Pb3SnTe4 in P4/mmm, -1.2% biaxial strain in the (001) plane / GFN1-xTB (tight binding) / V/N: 28.2 Å³/atom
ZrZnCu2S4 in I-4 / revPBE / V/N: 21.2 Å³/atom